DFT results

We ran PBEsol+DMFT on NiSeO3 (space group #62) (biaxially strained by -4.5% in the (001) plane) (remark: not the ground state) and found that its largest long-lived d-shell local moment in the paramagnetic state is 1.879 μB and its highest instantaneous on-site magnetic moment of the d electrons is 1.913 μB.
When ScMn2Ga4 (space group #139) is calculated with PBEsol+DMFT, the largest long-lived d-shell local moment in the paramagnetic state is 2.448 μB and the highest instantaneous on-site magnetic moment of the d electrons is 2.959 μB.
We ran PBEsol+DMFT on WV2O6 (space group #5) (remark: not the ground state) and found that its largest long-lived d-shell local moment in the paramagnetic state is 1.770 μB and its highest instantaneous on-site magnetic moment of the d electrons is 2.074 μB.
We ran PBEsol+DMFT on Zr7Cr6 (space group #166) and found that its largest long-lived d-shell local moment in the paramagnetic state is 0.501 μB, its highest instantaneous on-site magnetic moment of the d electrons is 2.177 μB and its mass enhancement m*/m is 1.312.
When CsNbCl3 (space group #194) is calculated with PBEsol+DMFT, the largest long-lived d-shell local moment in the paramagnetic state is 0.514 μB, the highest instantaneous on-site magnetic moment of the d electrons is 1.713 μB and the mass enhancement m*/m is 1.514.
When Mn4GaGe3 (space group #146) ((10-10)-plane biaxial strain: +3.6%, cell clamped out of plane) is calculated with PBEsol+DMFT, the largest long-lived d-shell local moment in the paramagnetic state is 2.004 μB and the highest instantaneous on-site magnetic moment of the d electrons is 2.684 μB.
We ran PBEsol+DMFT on ScTiCu4Ga2 (space group #123) and found that its largest long-lived d-shell local moment in the paramagnetic state is 0.663 μB, its highest instantaneous on-site magnetic moment of the d electrons is 1.751 μB and its mass enhancement m*/m is 1.404.
We ran PBEsol+DMFT on Mn3NiAl4 (space group #47) and found that its largest long-lived d-shell local moment in the paramagnetic state is 2.213 μB and its highest instantaneous on-site magnetic moment of the d electrons is 2.696 μB.
We ran PBEsol+DMFT on HfMo2VN4 (space group Cm) (remark: doubtful: the cells may differ in a second way, such as a distortion that only some of them made, so their differences needn't come from the stated change) and found that its largest long-lived d-shell local moment in the paramagnetic state is 0.323 μB and its highest instantaneous on-site magnetic moment of the d electrons is 1.772 μB.
When TiOsFeAl (space group F-43m) (+1.2% biaxial strain in the (001) plane) is calculated with PBEsol+DMFT, the largest long-lived d-shell local moment in the paramagnetic state is 0.652 μB, the highest instantaneous on-site magnetic moment of the d electrons is 1.841 μB and the mass enhancement m*/m is 1.527.
We ran PBEsol+DMFT on MnAu5 (space group #65) and found that its largest long-lived d-shell local moment in the paramagnetic state is 3.897 μB and its highest instantaneous on-site magnetic moment of the d electrons is 3.975 μB.
We ran PBEsol+DMFT on Ni3Au4 (space group #139) and found that its largest long-lived d-shell local moment in the paramagnetic state is 0.373 μB, its highest instantaneous on-site magnetic moment of the d electrons is 1.022 μB and its mass enhancement m*/m is 2.436.
We ran PBEsol+DMFT on Sr2RhCoSi2 (space group #115) (biaxially strained by +2.4% in the (001) plane) and found that its largest long-lived d-shell local moment in the paramagnetic state is 0.202 μB, its highest instantaneous on-site magnetic moment of the d electrons is 1.387 μB and its mass enhancement m*/m is 1.121.
We ran PBEsol+DMFT on Nb2CoIrPd8 (space group #115) and found that its largest long-lived d-shell local moment in the paramagnetic state is 1.909 μB and its highest instantaneous on-site magnetic moment of the d electrons is 1.981 μB.
When Cu2SnO4 (space group #12) is calculated with PBEsol+DMFT, the largest long-lived d-shell local moment in the paramagnetic state is 0.888 μB and the highest instantaneous on-site magnetic moment of the d electrons is 0.952 μB.
When CoPt3Al12 (space group #123) (biaxially strained by -2.25% in the (001) plane) is calculated with PBEsol+DMFT, the largest long-lived d-shell local moment in the paramagnetic state is 0.153 μB, the highest instantaneous on-site magnetic moment of the d electrons is 1.364 μB and the mass enhancement m*/m is 1.060.
When CoSnO3 (space group #148) (-1% axial strain in the [0001] direction) is calculated with PBEsol+DMFT, the largest long-lived d-shell local moment in the paramagnetic state is 2.886 μB and the highest instantaneous on-site magnetic moment of the d electrons is 2.908 μB.
We ran PBEsol+DMFT on NiAu4 (space group #71) (fixed PdAu4 cell) and found that its largest long-lived d-shell local moment in the paramagnetic state is 0.585 μB, its highest instantaneous on-site magnetic moment of the d electrons is 1.025 μB and its mass enhancement m*/m is 2.497.
When Cr3Co (space group Pm-3n) (+0.8% uniaxial strain along [001]) is calculated with PBEsol+DMFT, the largest long-lived d-shell local moment in the paramagnetic state is 0.363 μB, the highest instantaneous on-site magnetic moment of the d electrons is 2.000 μB and the mass enhancement m*/m is 1.482.
We ran PBEsol+DMFT on Sc3RhCo2 (space group #139) (at 3 GPa) and found that its largest long-lived d-shell local moment in the paramagnetic state is 0.252 μB, its highest instantaneous on-site magnetic moment of the d electrons is 1.429 μB and its mass enhancement m*/m is 1.427.
When Fe4Co4PtNi (space group #38) is calculated with PBEsol+DMFT, the largest long-lived d-shell local moment in the paramagnetic state is 2.079 μB and the highest instantaneous on-site magnetic moment of the d electrons is 2.511 μB.
When CdNi2 (space group #62) is calculated with PBEsol+DMFT, the largest long-lived d-shell local moment in the paramagnetic state is 0.227 μB, the highest instantaneous on-site magnetic moment of the d electrons is 0.969 μB and the mass enhancement m*/m is 2.017.
We ran PBEsol+DMFT on MoMnAs (space group #215) (-0.75% axial strain in the [110] direction) and found that its largest long-lived d-shell local moment in the paramagnetic state is 0.166 μB, its highest instantaneous on-site magnetic moment of the d electrons is 1.933 μB and its mass enhancement m*/m is 1.226.
When FeCu2 (space group P21/m) (on the lattice of FeIr2) is calculated with PBEsol+DMFT, the largest long-lived d-shell local moment in the paramagnetic state is 2.596 μB and the highest instantaneous on-site magnetic moment of the d electrons is 2.763 μB.